Calculated properties

When the 197Au Mössbauer spectrum of ZrAuB (Cmcm) is calculated with r2SCAN, the quadrupole splitting (Au) is -0.97 mm/s, the field gradient Vzz (Au) is -9.00 ×10²¹ V/m² and the field gradient's asymmetry (Au) is 0.29.
When the 197Au Mössbauer spectrum of CaScAu2Si2 (P-6m2) is calculated with r2SCAN, the quadrupole splitting (Au) is 3.29 mm/s, the field gradient Vzz (Au) is 31.0 ×10²¹ V/m² and the field gradient's asymmetry (Au) is 0.00.
When the 197Au Mössbauer spectrum of Hf3RhAu2Al3 (P-62m) is calculated with r2SCAN, the quadrupole splitting (Au) is -1.46 mm/s, the field gradient Vzz (Au) is -13.7 ×10²¹ V/m² and the field gradient's asymmetry (Au) is 0.00.
When the 197Au Mössbauer spectrum of TaNbAu (P21/m) is calculated with r2SCAN, the quadrupole splitting (Au) is 0.72 mm/s, the field gradient Vzz (Au) is 6.76 ×10²¹ V/m² and the field gradient's asymmetry (Au) is 0.22.
We ran r2SCAN+rVV10 on the 197Au Mössbauer spectrum of Ag2AuGeTe4 (I-42m) and found that its quadrupole splitting (Au) is 0.51 mm/s, its field gradient Vzz (Au) is 4.79 ×10²¹ V/m² and its field gradient's asymmetry (Au) is 0.00.
When the 193Ir Mössbauer spectrum of Y3MgRuIr2Zn2 (Amm2) is calculated with r2SCAN, the quadrupole splitting (Ir) is 2.70 mm/s, the field gradient Vzz (Ir) is 16.8 ×10²¹ V/m² and the field gradient's asymmetry (Ir) is 0.51.
When the 197Au Mössbauer spectrum of Y2Au4Zn5 (Fmmm) is calculated with r2SCAN, the quadrupole splitting (Au) is -0.96 mm/s, the field gradient Vzz (Au) is -8.97 ×10²¹ V/m² and the field gradient's asymmetry (Au) is 0.25.
We ran r2SCAN on the 197Au Mössbauer spectrum of Ba2AuGa3Al4 (P-4m2) and found that its quadrupole splitting (Au) is -1.45 mm/s, its field gradient Vzz (Au) is -13.7 ×10²¹ V/m² and its field gradient's asymmetry (Au) is 0.00.
We ran r2SCAN on the 197Au Mössbauer spectrum of Y3MgAgAu2Cd2 (Amm2) and found that its quadrupole splitting (Au) is 2.26 mm/s, its field gradient Vzz (Au) is 21.2 ×10²¹ V/m² and its field gradient's asymmetry (Au) is 0.18.
We ran r2SCAN on the 197Au Mössbauer spectrum of PtAuF6 (P-1) and found that its quadrupole splitting (Au) is -3.26 mm/s, its field gradient Vzz (Au) is -30.4 ×10²¹ V/m² and its field gradient's asymmetry (Au) is 0.25.
We ran r2SCAN on the 197Au Mössbauer spectrum of LaAuIn2 (I4/mmm) and found that its quadrupole splitting (Au) is -0.31 mm/s, its field gradient Vzz (Au) is -2.88 ×10²¹ V/m² and its field gradient's asymmetry (Au) is 0.00.
When the 193Ir Mössbauer spectrum of NaIrTl2H6 (P-3m1) is calculated with r2SCAN, the quadrupole splitting (Ir) is -0.99 mm/s, the field gradient Vzz (Ir) is -6.45 ×10²¹ V/m² and the field gradient's asymmetry (Ir) is 0.00.
We ran r2SCAN on the 197Au Mössbauer spectrum of Zr3RhAu2Zn3 (P-62m) and found that its quadrupole splitting (Au) is 3.31 mm/s, its field gradient Vzz (Au) is 31.2 ×10²¹ V/m² and its field gradient's asymmetry (Au) is 0.00.
We ran r2SCAN on the 197Au Mössbauer spectrum of Sr2Ag4AuZn3 (P-4m2) and found that its quadrupole splitting (Au) is 0.90 mm/s, its field gradient Vzz (Au) is 8.45 ×10²¹ V/m² and its field gradient's asymmetry (Au) is 0.00.
We ran r2SCAN on the 193Ir Mössbauer spectrum of Y4IrPd3 (P4/mmm) and found that its quadrupole splitting (Ir) is 0.23 mm/s.
We ran r2SCAN on the 197Au Mössbauer spectrum of Ho2Au (Pnma) and found that its quadrupole splitting (Au) is -2.03 mm/s, its field gradient Vzz (Au) is -17.3 ×10²¹ V/m² and its field gradient's asymmetry (Au) is 0.82.
We ran r2SCAN on the 197Au Mössbauer spectrum of AuHf3N2 (P63/mmc) and found that its quadrupole splitting (Au) is -5.39 mm/s, its field gradient Vzz (Au) is -50.8 ×10²¹ V/m² and its field gradient's asymmetry (Au) is 0.00.
We ran r2SCAN on the 193Ir Mössbauer spectrum of Sr2Ir2Ge (C2/c) and found that its quadrupole splitting (Ir) is -3.55 mm/s, its field gradient Vzz (Ir) is -21.3 ×10²¹ V/m² and its field gradient's asymmetry (Ir) is 0.70.
When the 197Au Mössbauer spectrum of Nb4AuIn (Cmmm) is calculated with r2SCAN, the quadrupole splitting (Au) is 2.95 mm/s, the field gradient Vzz (Au) is 25.1 ×10²¹ V/m² and the field gradient's asymmetry (Au) is 0.82.
When the 197Au Mössbauer spectrum of CsCdAuSe2 (Cmme) is calculated with r2SCAN+rVV10, the quadrupole splitting (Au) is -5.22 mm/s, the field gradient Vzz (Au) is -47.7 ×10²¹ V/m² and the field gradient's asymmetry (Au) is 0.43.
When the 197Au Mössbauer spectrum of PtAu2Zn8 (C2/m) is calculated with r2SCAN, the quadrupole splitting (Au) is 1.09 mm/s, the field gradient Vzz (Au) is 9.89 ×10²¹ V/m² and the field gradient's asymmetry (Au) is 0.50.
When the 197Au Mössbauer spectrum of AuZn2 (Cmcm) is calculated with r2SCAN, the quadrupole splitting (Au) is -1.23 mm/s, the field gradient Vzz (Au) is -11.2 ×10²¹ V/m² and the field gradient's asymmetry (Au) is 0.43.
When the 193Ir Mössbauer spectrum of RuIrGa2 (P4/mmm) is calculated with r2SCAN, the quadrupole splitting (Ir) is -1.01 mm/s, the field gradient Vzz (Ir) is -6.57 ×10²¹ V/m² and the field gradient's asymmetry (Ir) is 0.00.
We ran r2SCAN on the 197Au Mössbauer spectrum of Nb2AuAl3 (P63/mmc) and found that its quadrupole splitting (Au) is 0.45 mm/s, its field gradient Vzz (Au) is 4.21 ×10²¹ V/m² and its field gradient's asymmetry (Au) is 0.00.